Calculations on AuCs2F (No. 62) with r²SCAN+rVV10 yield a field gradient Vzz (F) of -0.39 ×10²¹ V/m² and a field gradient's asymmetry (F) of 0.67.
With r2SCAN, we obtain for BiVSe2 (C2) a volume of 24.7 Å³/atom.
With r2SCAN, we obtain for Cu2PuS5Sr2 (No. 12) a field gradient Vzz (Sr) of 4.11 ×10²¹ V/m², a field gradient's asymmetry (Sr) of 0.06, a quadrupole coupling size (Sr) of 30.3 MHz, a highest NQR line (Sr) of 5.05 MHz, a field gradient Vzz (Cu) of 2.87 ×10²¹ V/m² and a field gradient's asymmetry (Cu) of 0.45.
Calculations on KPrSeS (R3m) with r²SCAN+rVV10 shifted to the HSE06 gap (remark: 4f levels left out) yield an onset of direct absorption at 1 per μm of 3.35 eV, a calculated onset above band gap of 0.56 eV, an onset of direct absorption at 10 per μm of 3.48 eV, a direct absorption at 589 nm of 0.00 per μm and an efficiency of an ideal solar cell 0.5 μm thick by direct absorption of 1.6 %.
With r2SCAN, we obtain for AuOTeY (No. 67) a bulk over shear modulus of 2.15, a longitudinal sound speed of 3.97 km/s, a transverse sound speed of 2.13 km/s, a mean sound speed of 2.38 km/s, a Debye temperature of 257 K and a minimum lattice thermal conductivity of 0.60 W/(m K).
Calculations on AuNa2Zn3 (No. 166) with r2SCAN yield a volume of 18.3 Å³/atom.
Calculations on Ga4In2Sr3 (No. 12) with r2SCAN yield a colour CIELAB (L*) of 72, a colour CIELAB (a*) of 11, a colour CIELAB (b*) of 3 and a colour CIELAB (C*) of 12.
Calculations on AgCu3Ti8 (No. 123) with r2SCAN yield a states at the Fermi level per eV per atom of its element (Ti 3d) of 0.46, a states at the Fermi level per eV per atom of its element (Cu 3d) of 0.064 and a states at the Fermi level per eV per atom of its element (Ag 4d) of 0.041.